At the DFT-r2SCAN level, a (021) slab of LiPd3H4 (Pbam, orthorhombic) shows a work function Φ of 4.6 eV.